Computed values

crystal	symmetry	case	functional	remark	result
NbWIrO9	P3	neutral Nb interstitial, 36-atom cell, from the pure elements	PET-OMAD-S (machine-learned potential)	-	defect formation enthalpy ΔH<sub>f</sub> -7.9 eV
NiZrF<sub>6</sub>	#148	neutral zirconium vacancy, 32 atoms/cell	HLE16	-	calculated energy separation between the highest filled and lowest empty states 0.000 eV
Zn<sub>3</sub>Al	#139	indium incorporated on the aluminum sublattice, 1 in every 8 substituted	AM05	-	D(E) averaged from about 0.4 eV below to about 0.4 eV above E<sub>F</sub> 0.319 states/eV per atom
La2O3	R-3c	(0001) surface, 5.1 Å film	MACE-MPA-0 (machine-learned potential)	-	surface energy per unit area 0.9 J m-2
Hf<sub>5</sub>Si<sub>3</sub>	#193	tungsten incorporated on the silicon sublattice, 1 in every 12 substituted	DFT-r2SCAN	-	substitution energy 3.3 eV
Zr<sub>4</sub>Co	#72	-	HSE12s	-	D(E) averaged from about 0.2 eV below to about 0.2 eV above E<sub>F</sub> 0.824 states/eV per atom
ScCrO3	Pnma	(001) surface, 10.0 Å film	DFT-r2SCAN	not the ground state	electron affinity (EA) 3.2 eV
Pt<sub>7</sub>NiSi<sub>8</sub>	#6	-	DFT-r2SCAN	-	D(E) averaged from about 0.4 eV below to about 0.4 eV above E<sub>F</sub> 0.247 states/eV per atom
MnFeAl2	I-4m2	neutral Al vacancy (site 1 of 2), 36-atom cell	DFT-r2SCAN	-	average outward displacement of the defect's nearest neighbors -0.026 Å; maximum atomic displacement in the host lattice 0.133 Å
Sn<sub>3</sub>Ge<sub>7</sub>Si<sub>2</sub>	#156	aluminum incorporated on the tin sublattice (next to 1 Ge and 3 Sn), 1 in every 9 substituted	DFT-HSE06	doubtful	D(E) averaged from about 0.4 eV below to about 0.4 eV above E<sub>F</sub> 0.058 states/eV per atom
Sc<sub>4</sub>AgZn<sub>5</sub>	#123	-	MACE-MPA-0 (machine-learned potential)	-	B<sub>0</sub> 64 GPa
KLaTi2O6	P4/mmm	Sb substituting for Ti, 1 in 8	DFT-r2SCAN	-	a-axis length 3.928 Å; unit-cell edge length c 7.853 Å; average of the 6 shortest interatomic distances from the doping site 1.963 Å; volumetric strain based on volume per atom 1.294 %